Computed values

1. CaPbO₂S (space group P4mm, tetragonal): r2SCAN D(E) averaged from about 0.2 eV below to about 0.2 eV above E_F 0.161 states/eV per atom
2. Zr₂TiGa (space group P4/mmm, tetragonal), same cell size and shape as Zr₂TiSn: SCAN+rVV10 D(E) averaged from about 0.2 eV below to about 0.2 eV above E_F 0.945 states/eV per atom
3. TiSi₂ (space group P6₄22, hexagonal): LDA D(E) averaged from about 0.2 eV below to about 0.2 eV above E_F 0.399 states/eV per atom
4. NbPt (space group P2/m, monoclinic), same cell size and shape as NbCu: LDA D(E) averaged from about 0.2 eV below to about 0.2 eV above E_F 0.485 states/eV per atom
5. HfWZn₄ (space group F4̄3m, cubic): HSE06 D(E) averaged from about 0.2 eV below to about 0.2 eV above E_F 0.347 states/eV per atom
6. CuO (space group P4₂/mmc, tetragonal), -1.6% uniaxial deformation along [100]: HSE06 D(E) averaged from about 0.2 eV below to about 0.2 eV above E_F 0.366 states/eV per atom, average Fermi velocity 4.069 10⁵ m/s, ΔE vs. the undeformed cell 1.076 meV atom⁻¹, σ (uniaxial, tension positive) -1.974 GPa
7. Ir₂PtNi (space group I4̄m2, tetragonal): HSE06 D(E) averaged from about 0.2 eV below to about 0.2 eV above E_F 0.830 states/eV per atom, average Fermi velocity 4.588 10⁵ m/s
8. Hf₂CSn (space group R3m, rhombohedral): LDA D(E) averaged from about 0.2 eV below to about 0.2 eV above E_F 0.356 states/eV per atom, average Fermi velocity 6.071 10⁵ m/s